Simulation summary

formula; space group; theory; result
Cd₃HgTe₄; P4̄3m, #215; r2SCAN+rVV10; "density 6.28 g/cm³; energy above competing phases 4 meV/atom; cohesive energy 2.27 eV/atom"
B₄Co₆HfZr; P6/mmm, #191; r²SCAN; volume 10.1 Å³/atom